Crystal; Space group; Functional; Result
Li2La3Rh7 (10-14); R-3m, #166; r²SCAN; work function 2.96 eV
rhombohedral YOCl; -; r2SCAN+rVV10; "density ρ 4.05 g cm⁻³; E_compound − E_competing phases -106 meV per atom; cohesive energy 6.34 eV atom⁻¹"